At the PBEsol level, alpha-Ca (under biaxial strain of -3% in the (001) plane) shows an ab-plane ρ × λ of 12.09 10⁻¹⁶ Ω m², a ρ0λ along c of 12.46 10⁻¹⁶ Ω m², a strain energy per atom of 4.954 meV per atom and an average in-plane normal stress (+ tensile, − compressive) of -0.709 GPa.
According to PBEsol, Ta2NbCN2 in P3m1 has an ab-plane ρ × λ of 9.659 10⁻¹⁶ Ω m², a Poisson's ratio νH in the Hill approximation of 0.232, a longitudinal wave velocity of the polycrystalline aggregate of 7.023 km s⁻¹, a polycrystalline transverse sound velocity of 4.150 km s⁻¹ and a Debye temperature from elastic wave velocities of 618.6 K.
At the PBEsol level, hcp Hf in P63/mmc shows an ab-plane ρ × λ of 15.09 10⁻¹⁶ Ω m² and a ρ0λ along c of 11.28 10⁻¹⁶ Ω m².
At the r²SCAN level, magnesium nickel boride (Mg2Ni3B) in R-3m shows an ab-plane ρ × λ of 21.43 10⁻¹⁶ Ω m², a ρ0λ along c of 7.664 10⁻¹⁶ Ω m², a Poisson's ratio νH in the Hill approximation of 0.269, a longitudinal wave velocity of the polycrystalline aggregate of 6.805 km s⁻¹, a polycrystalline transverse sound velocity of 3.826 km s⁻¹ and a Debye temperature from elastic wave velocities of 561.6 K.
According to r²SCAN, TaMo2 intermetallic in I4/mmm has an ab-plane ρ × λ of 8.732 10⁻¹⁶ Ω m² and a ρ0λ along c of 10.58 10⁻¹⁶ Ω m².
According to r²SCAN, ordered In0.5Ga0.5P in R-3m has an ab-plane ρ × λ of 9.340 10⁻¹⁶ Ω m² and a ρ0λ along c of 9.569 10⁻¹⁶ Ω m².
At the optB88-vdW level, α-Ti in P63/mmc shows an ab-plane ρ × λ of 12.52 10⁻¹⁶ Ω m² and a ρ0λ along c of 9.991 10⁻¹⁶ Ω m².
At the PBEsol level, RuAl in P3m1 shows an ab-plane ρ × λ of 10.66 10⁻¹⁶ Ω m² and a ρ0λ along c of 23.57 10⁻¹⁶ Ω m².